Simulation summary

At the DFT (PBEsol) level, rutile-phase TiO<sub>2</sub> ((001) film clamped to the lattice of WO2, space group I-4, the ideal rutile cell's axes a ≤ b, single domain at 0 K and fixed strain) (remark: the same calculation in r2SCAN+rVV10 missed its lab check; undoped rutile TiO2 comes out much too soft) shows an effective out-of-plane k value over ±1 MV/cm of 72.5, a field-induced polarization perpendicular to the film at 1 MV/cm of 6.33 μC/cm2 and an energy-storage density W at 1 MV/cm normal to the film of 3.14 J/cm³. According to HSE06 on r²SCAN geometries, a Zn atom (bonded to 4 O; 2.42 Å from the defect) at interstitial H (charge +1; as a hydroxyl; nearest metals Zn at 2.3 Å, Zn at 2.4 Å, Zn at 2.4 Å, In at 2.5 Å and Zn at 2.6 Å) in amorphous In-Ga-Zn oxide (In:Ga:Zn = 1:1:4) (remark: such values missed their lab check; a learned potential made the glass; includes a lasting rearrangement of the glass) has an electric quadrupole interaction constant C_Q(⁶⁷Zn) of 11.5 MHz. According to ωB97M-V//ωB97X-D3(BJ), the gas-phase dissociation TeHPh⁺ → TePh + H⁺ (remark: not checked against measurements) has a 0 K dissociation energy of 8.16 eV. According to r2SCAN meta-GGA, B<sub>Si</sub>-O<sub>i</sub> in diamond cubic Si in Fd-3m (in its lowest form at each charge) has an algebraically smallest eigenvalue of P<sub>ij</sub>, the elastic dipole tensor, in the -1 charge state with E<sub>F</sub> at the valence-band edge (positive if the crystal expands) of -9.3 eV, an elastic dipole P<sub>mid</sub> (intermediate eigenvalue, positive for outward expansion of the crystal), charge -1, E<sub>F</sub> = VBM of -8.5 eV and a largest eigenvalue of the defect force-dipole tensor at charge -1, with the Fermi level at the valence band edge (positive when the defect expands the lattice) of 6.5 eV. According to rev-vdW-DF2, C6* chain scission to 2 CCC* on Ir(211) (chain-C6: a chain of bare carbon atoms) (remark: this method missed its lab check; a much lower path may exist) has a forward barrier E<sub>a</sub>,fwd, referenced to the adsorbed reactant of 1.96 eV. At the r²SCAN+rVV10//rev-vdW-DF2 level, the reaction Ti(CH3CH(CH3)O)4* → Ti(CH3CH(CH3)O)3(CH3C(CH3)O)* + H* on N/Ti-terminated TiN(100) (remark: this method puts whole depositions too far uphill) shows a reaction energy at infinite separation of the adsorbed species of 1.18 eV. According to r2SCAN meta-GGA, Au<sub>i</sub> diffusion in diamond (C) (path: the lowest for long-range travel, charge -1) has an E<sub>m</sub> of 7.60 eV. According to r²SCAN+rVV10//rev-vdW-DF2, Co(tmeda) adsorbed on Co/Si-terminated CoSi2(110) (tmeda: tetramethylethylenediamine) (remark: the same calculation in rev-vdW-DF2 missed its lab check) has a formation energy w.r.t. Co(s) + CH<sub>4</sub>(g) + NH<sub>3</sub>(g) + H<sub>2</sub>(g) of 4.20 eV. At the r2SCAN meta-GGA level, shear displacement of 1/2[1-10] across the (111) slip plane in cubic ZnS in F-43m (in the shuffle set, under 3% tensile strain along the plane's normal, counting the work against that constant stress) shows a magnitude of the slip vector of 3.812 Å. At the rev-vdW-DF2 level, CO<sub>2</sub> adsorbed at the bare (100) face of cubic TaN, distorted (coverage 0.65 per nm², intact) (remark: the thin slab distorts; the surface is metastable, as it has a lower form; a bond of the surface opens) shows a length of the shortest adsorbate-to-surface O-Ta bond of 1.99 Å. At the RPBE level, Mn<sub>Ru</sub> in B2 RuAl (remark: not checked against measurements) shows a relaxation volume ΔV<sub>rel</sub> of 1.0 Å3, a site-projected magnetic moment at the solute, μ<sub>solute</sub> of 3.1 μ_B, a defect-induced change in total magnetic moment of 2.6 μ_B, a dE_f/dε for biaxial strain in the (001) plane, tension positive of -12 meV/% and a slope of defect formation energy vs. axial tensile strain, uniaxial stress in the [100] direction of -4 meV/%. At the transition-state theory on PBE0-D3(BJ) level, the gas-phase reaction SiHMe(OEt)2 + H2O → SiHMe(OH)(OEt) + EtOH (remark: not checked against measurements; the barrier from the reactants' complex may be much higher) shows a decadic logarithm of the rate per molecule (s⁻¹) at T = 200 °C with 100 Pa of the co-reactant of -8.0, a decadic logarithm of the rate per molecule (s⁻¹) at T = 300 °C with 100 Pa of the co-reactant of -6.4 and a decadic logarithm of the rate per molecule (s⁻¹) at T = 400 °C with 100 Pa of the co-reactant of -5.2. According to PBE0-D4//rev-vdW-DF2, the sublimation Al2(tBu)2(NEtMe)2Cl2(s) → Al2(tBu)2(NEtMe)2Cl2(g) (molecular crystal, space group P-421c, 4 formula units per primitive cell) (remark: the same calculation in rev-vdW-DF2 missed its lab check on differences between like compounds) has a sublimation energy at 0 K without ZPE of 104.2 kJ mol⁻¹, a ΔH<sub>subl</sub> at 298 K (est., static energy less 2RT) of 99.3 kJ mol⁻¹ and a dispersion component (D4) of the static energy of sublimation of 105.8 kJ mol⁻¹. According to HSE06//r²SCAN+rVV10, initially bare bixbyite In2O3(111), after replacing 5.1 O per nm² by S (1.78 nm² cell) has a VBM of the upper half of the slab vs. vacuum of -7.11 eV and a lowest empty level of the top half of the slab, measured from vacuum of -4.08 eV. According to HSE06 on r²SCAN geometries, an In atom (bonded to 5 O at 2.09 to 2.17 Å) in amorphous InGaZnO4 of low density (5.24 g/cm³) (defect-free, quenched sample 2) (remark: such values missed their lab check, which had only other elements; a learned potential made the glass) has a ¹¹⁵In quadrupolar coupling constant C_Q of 108 MHz. According to r2SCAN meta-GGA, an extra Na atom in organosilicate glass (SiCOH) with two methyl groups to three Si (mean over cells' lowest sites) (remark: not checked against measurements; the glass is a bond-switching model; charge or spin leaves the guest in some cells) has a (+1/0) donor level above the valence band of 5.49 eV. According to r²SCAN-D4/SMD//B3LYP-D4, the aqueous oxidation of the Si-C bond of SiF3-CH3 (a cluster model of a low-k organosilicate) by HO2⁻ (3 further explicit waters, etchant at 1 mol/L, multistep oxidation) (remark: this method missed its lab check; the change with temperature is unreliable; B3LYP-D4 and ωB97M-V disagree, so the saddle may be misplaced) has a log10 of the Eyring rate constant per bond (s⁻¹) at 80 °C and 1 M etchant of 3.7. At the r²SCAN+rVV10 level, the reaction AsH3(g) → AsH2* + H* (dissociative adsorption; AsH2 goes to the Si atom and H to the Sb atom) at the two atoms of one dimer (bare Si and bare Sb) on clean (001) surface of silicon with 2×1 periodicity (2.36 nm² cell) (remark: this method missed its lab check on barriers; a barrierless path may exist; a lower path may exist; the adsorbed state is at another site) shows an activation barrier from the adsorbed state of 1.22 eV. According to r²SCAN+rVV10, rutile TiO2 with 2 La for Ti and 1 O vacancy in 8 formula units (lowest arrangement found, (110) film clamped to the lattice of SnO2, space group P1) (remark: not checked against measurements; the rutile cell is probably only metastable; the rutile cell is partly reconstructed; for one orientation of the dopants) has a proportion of the valence band edge derived from oxygen states of 0.96, a CBM Ti fraction of 0.92 and a CBM O fraction of 0.07. At the ωB97M-V//ωB97X-D3(BJ) level, the gas-phase ion-pair formation e⁻ + MoCl5(NHMe2) → MoCl5⁻ + HNMe2⁺ + e⁻ (remark: not checked against measurements) shows a thermodynamic threshold energy at 0 K of 4.98 eV. According to scalar-relativistic r²SCAN, a single gas-phase pair of neutral K and Pt atoms (lowest electronic state found) has an excitation energy from the lowest to the next electron configuration found at 0.3 Å of 0.62 eV, an excitation energy from the lowest to the next electron configuration found at 0.35 Å of 0.30 eV, an excitation energy from the lowest to the next electron configuration found at 0.4 Å of 0.33 eV, an excitation energy from the lowest to the next electron configuration found at 0.45 Å of 0.96 eV, an excitation energy from the lowest to the next electron configuration found at 0.5 Å of 0.53 eV and an excitation energy from the lowest to the next electron configuration found at 0.6 Å of 0.28 eV. At the r²SCAN+rVV10 level, a free-standing (100) film of 6 cation layers cut from brookite (Pbca) TiO2 (indexed on a 9.2 × 5.4 × 5.1 Å cell, at +2% biaxial strain, bare) (remark: not checked against measurements; the k-mesh can miss a band edge) shows an electron affinity measured from the bulk E<sub>C</sub> to the mean of the two surface vacuum levels of 5.38 eV. According to ωB97M-V//ωB97X-D3(BJ), the gas-phase dissociation Ru(CO)4(PH3)⁺ → Ru(CO)4 + PH3⁺ (remark: not checked against measurements) has a 0 K dissociation energy of 4.14 eV. At the r2SCAN meta-GGA level, an O atom (bonded to 2 Ga and 1 Zn; 2.80 Å from the defect) at interstitial H (charge +1; as a hydroxyl; nearest metals Ga at 2.5 Å, Ga at 2.5 Å, Zn at 2.6 Å, Zn at 2.9 Å and Ga at 3.1 Å) in amorphous Ga-Zn mixed oxide with a molar Ga-to-Zn ratio of 5:1 (remark: such values missed their lab check; a learned potential made the glass) shows a ¹⁷O C_Q of 5.35 MHz and an EFG asymmetry parameter η of 0.82.